First-principles data

r2SCAN (VASP, relaxed) gives P_Si at the a-Ti0.50(Si,Ge)0.50/Si0.5Ge0.5 contact (sample 1, plane 1, site 3, neighbors: 1 Ti, 1 Ge, 2 Si) an E_seg relative to the bulk of -0.943 eV, an n-SBH change of -0.295 eV and an excess volume introduced by the dopant of -0.751 Å³.

PET-MAD (a learned potential, unrelaxed) gives B for Si in plane 1 (site 3, with 3 Co and 2 Si as neighbours) at a contact of amorphous Co0.50Si0.50 on Si, sample 4 an E_seg relative to the bulk of 0.166 eV.

r2SCAN (VASP, unrelaxed) predicts that interstitial P in the amorphous film of an a-Pt0.50Si0.50/Si contact (site 3, 5 Pt and 3 Si neighbors, sample 3) has an E_seg relative to the bulk of 2.36 eV and an n-SBH change of -0.0282 eV.

r2SCAN (our DFT code, on VASP's structure) gives carbon replacing silicon at site 1 (surrounded by 2 Ge and 2 Si) in atomic layer 2 of sample 9 of an amorphous Ti0.50(Si,Ge)0.50 contact on Si0.5Ge0.5 an E_seg relative to the bulk of 0.0171 eV and an n-SBH change of 0.0279 eV.

HSE06 with spin–orbit coupling gives the B-for-Si substitution in layer 2 of a-Ti0.50Si0.50/Si interface sample 14 (site 4, NN: 3 Ti + 3 Si) an E_seg relative to the bulk of -0.748 eV and an n-SBH change of 0.216 eV.

PET-MAD (a learned potential, unrelaxed) gives B for Ge in the film (site 1, with 1 Ti and 4 Ge as neighbours) at a contact of amorphous Ti0.33(Si,Ge)0.67 on Si0.5Ge0.5, sample 2 an E_seg relative to the bulk of 0.133 eV.

r2SCAN (VASP, relaxed, spin orbit: False) predicts that In substituting for Ge in plane 2 (site 1, 4 Ge neighbors) at the a-Ni0.50Ge0.50/Ge interface, sample 1 has an E_seg relative to the bulk of 0.194 eV, an n-SBH change of 0.0972 eV and an excess volume introduced by the dopant of -0.851 Å³.

r2SCAN (VASP, unrelaxed) predicts that Ga for Si in plane 2 (site 3, with 4 Si as neighbours) at a contact of amorphous Ti0.33Si0.67 on Si, sample 1 has an E_seg relative to the bulk of -0.714 eV and an n-SBH change of 0.243 eV.

HSE06 with spin–orbit coupling gives Sb for Si in plane 1 (site 1, with 2 Pt and 2 Si as neighbours) at a contact of amorphous Pt0.50Si0.50 on Si, sample 2 an E_seg relative to the bulk of -1.01 eV and an n-SBH change of -0.158 eV.

r2SCAN (VASP, unrelaxed) predicts that interstitial Ga in the amorphous film of an a-Ti0.50Ge0.50/Ge contact (site 1, 3 Ti and 5 Ge neighbors, sample 1) has an E_seg relative to the bulk of 0.381 eV and an n-SBH change of -0.109 eV.

HSE06 with spin–orbit coupling predicts that the As-for-Si substitution in layer 1 of a-Ti0.50Si0.50/Si interface sample 11 (site 1, NN: 3 Ti + 3 Si) has an E_seg relative to the bulk of -0.922 eV and an n-SBH change of -0.0202 eV.

HSE06 with spin–orbit coupling gives Sb for Si in plane 1 (site 1, with 2 Ge and 2 Si as neighbours) at a contact of amorphous Ti0.50(Si,Ge)0.50 on Si0.5Ge0.5, sample 11 an E_seg relative to the bulk of -1.10 eV and an n-SBH change of -0.530 eV.

PET-MAD (a learned potential, unrelaxed) predicts that an amorphous Ti0.62Si0.38 contact on Si (sample 2) with Sn in place of the Si atom at site 11 in the film (adjacent to 6 Ti and 2 Si) has an E_seg relative to the bulk of 0.778 eV.

PET-MAD (a learned potential, unrelaxed) gives Ga_Si at the a-Ti0.50(Si,Ge)0.50/Si0.5Ge0.5 contact (sample 1, plane 1, site 1, neighbors: 1 Ti, 1 Ge, 3 Si) an E_seg relative to the bulk of -0.0733 eV.

PET-MAD (a learned potential, unrelaxed) predicts that interstitial B in the amorphous film of an a-Ti0.50Ge0.50/Ge contact (site 1, 3 Ti and 5 Ge neighbors, sample 2) has an E_seg relative to the bulk of -0.579 eV.

PET-MAD (a learned potential, unrelaxed) predicts that As for Si in plane 4 (site 1, with 1 Ge and 3 Si as neighbours) at a contact of amorphous Ti0.33(Si,Ge)0.67 on Si0.5Ge0.5, sample 4 has an E_seg relative to the bulk of 0.0315 eV.

r2SCAN (VASP, relaxed, spin orbit: False) predicts that In for Si in plane 5 (site 1, with 2 Ge and 2 Si as neighbours) at a contact of amorphous Ni0.50(Si,Ge)0.50 on Si0.5Ge0.5, sample 3 has an E_seg relative to the bulk of -0.0881 eV, an n-SBH change of 0.478 eV and an excess volume introduced by the dopant of 7.06 Å³.

r2SCAN (VASP, relaxed, k points: 4) gives sample 9 of the contact of amorphous Ti0.50(Si,Ge)0.50 on Si0.5Ge0.5 with Ge replaced by Al at plane 5, site 3 (3 Ge and 1 Si neighbours) an E_seg relative to the bulk of -0.269 eV, an n-SBH change of 0.956 eV and an excess volume introduced by the dopant of -0.551 Å³.

PET-MAD (a learned potential, unrelaxed) gives Se substituting for Si in plane 2 (site 2, 4 Si neighbors) at the a-Ti0.50Si0.50/Si interface, sample 10 an E_seg relative to the bulk of -0.491 eV.

PET-MAD (a learned potential, unrelaxed) predicts that sample 7 of the contact of amorphous Ti0.50(Si,Ge)0.50 on Si0.5Ge0.5 with Ge replaced by In at plane 1, site 3 (2 Ge and 2 Si neighbours) has an E_seg relative to the bulk of -0.757 eV.

r2SCAN (VASP, relaxed, force limit: 0.01) gives Sn for Si in plane 4 (site 1, with 4 Si as neighbours) at a contact of amorphous Hf0.50Si0.50 on Si, sample 4 an E_seg relative to the bulk of 0.161 eV, an n-SBH change of 0.000731 eV and an excess volume introduced by the dopant of 7.38 Å³.

r2SCAN (VASP, relaxed) predicts that the In-for-Si substitution in layer 1 of a-Ti0.50Si0.50/Si interface sample 3 (site 4, NN: 4 Ti + 4 Si) has an E_seg relative to the bulk of -1.27 eV, an n-SBH change of 0.0511 eV and an excess volume introduced by the dopant of 8.55 Å³.

r2SCAN (VASP, relaxed) gives Al substituting for Si in plane 2 (site 1, 4 Si neighbors) at the a-Ti0.50Si0.50/Si interface, sample 14 an E_seg relative to the bulk of -0.984 eV, an n-SBH change of 0.152 eV and an excess volume introduced by the dopant of -2.62 Å³.

r2SCAN (VASP, relaxed) gives Sb substituting for Si in plane 4 (site 1, 4 Si neighbors) at the a-Zr0.50Si0.50/Si interface, sample 2 an E_seg relative to the bulk of -0.539 eV, an n-SBH change of -0.282 eV and an excess volume introduced by the dopant of 1.19 Å³.